DFT results

baddeleyite-type HfO2, Zr_Hf-V_O complex, on the O site with 3 Hf neighbours at a mean 2.08 Å, net spin 1 μB at charge +1 and 0 μB at charge 0, in a metastable form at charge 0; HISS (remark: such values missed their lab check); vertical transition energy for radiative electron capture, initial charge state +1 0.79 eV; Franck-Condon photoionization energy for electron release from charge 0 2.93 eV
alpha-quartz SiO2, Sn_Si-V_O complex, net spin 1 μB at charge +1 and 0 μB at charge 0; r2SCAN (remark: one charge is never the lowest (negative U); such energies were too low in their lab check); vertical transition energy for radiative electron capture, initial charge state +1 3.30 eV; vertical photoionization energy for hole emission from charge state +1 3.31 eV
Si, Bi_Si-V_Si complex, net spin 1 μB at charge 0 and 2 μB at charge -1; r2SCAN (remark: the spin is unsure; may be a broken-symmetry spin state; such energies were too low in their lab check); vertical transition energy for radiative electron capture, initial charge state 0 0.14 eV; Franck-Condon photoionization energy for electron release from charge -1 0.30 eV; vertical PL energy, valence band hole captured by the defect at q = -1 0.48 eV; vertical photoionization energy for hole emission from charge state 0 0.63 eV
beta-Ga2O3, V_O-H_i complex, on the O site with 3 Ga neighbours at a mean 1.91 Å, net spin 1 μB at charge +2 and 0 μB at charge +1, in a metastable form at charge +2; HISS (remark: one charge is never the lowest (negative U); the pair isn't bound at some charges; such values missed their lab check); vertical transition energy for radiative electron capture, initial charge state +2 3.34 eV
hexagonal La2O3 (P-3m1), interstitial H, net spin 1 μB at charge 0 and 0 μB at charge -1, in a metastable form at charge 0; DD-r²SCAN (remark: one charge is never the lowest (negative U); such values missed their lab check); vertical transition energy for radiative electron capture, initial charge state 0 2.48 eV; Franck-Condon photoionization energy for electron release from charge -1 5.04 eV
monoclinic ZrO2, Ge_Zr, net spin 1 μB at charge -1 and 0 μB at charge -2; DD-r²SCAN (remark: one charge is never the lowest (negative U); such values missed their lab check); vertical transition energy for radiative electron capture, initial charge state -1 0.86 eV; Franck-Condon photoionization energy for electron release from charge -2 3.21 eV
β-Si3N4, Sc_Si, net spin 1 μB at charge 0 and 0 μB at charge -1; DD-r²SCAN (remark: such values missed their lab check); vertical transition energy for radiative electron capture, initial charge state 0 4.87 eV; Franck-Condon photoionization energy for electron release from charge -1 6.60 eV; vertical PL energy, valence band hole captured by the defect at q = -1 0.35 eV; vertical photoionization energy for hole emission from charge state 0 2.09 eV
alpha-Al2O3 (R-3c), Se_O, net spin 0 μB at charge +2 and 1 μB at charge +1; HISS (remark: one charge is never the lowest (negative U); a lower electronic state was found; such values missed their lab check); vertical transition energy for radiative electron capture, initial charge state +2 3.54 eV; Franck-Condon photoionization energy for electron release from charge +1 9.03 eV; vertical PL energy, valence band hole captured by the defect at q = +1 0.42 eV; vertical photoionization energy for hole emission from charge state +2 5.91 eV
GaN, Ag_Ga, net spin 1 μB at charge -1 and 0 μB at charge -2, in a metastable form at charge -1; HSE06 (remark: such energies were too low in their lab check); vertical transition energy for radiative electron capture, initial charge state -1 0.88 eV; Franck-Condon photoionization energy for electron release from charge -2 1.79 eV; vertical PL energy, valence band hole captured by the defect at q = -2 1.42 eV; vertical photoionization energy for hole emission from charge state -1 2.33 eV
4H-SiC, C_i, net spin 0 μB at charge +2 and 1 μB at charge +1; HISS (remark: such values missed their lab check); vertical transition energy for radiative electron capture, initial charge state +2 1.92 eV; Franck-Condon photoionization energy for electron release from charge +1 3.11 eV; vertical PL energy, valence band hole captured by the defect at q = +1 0.57 eV; vertical photoionization energy for hole emission from charge state +2 1.76 eV
AlN, Y_Al-V_Al complex, net spin 2 μB at charge -1 and 1 μB at charge -2, in a metastable form at charge -2; HSE06 (remark: such energies were too low in their lab check); vertical transition energy for radiative electron capture, initial charge state -1 2.42 eV; Franck-Condon photoionization energy for electron release from charge -2 3.86 eV; vertical PL energy, valence band hole captured by the defect at q = -2 1.73 eV; vertical photoionization energy for hole emission from charge state -1 3.18 eV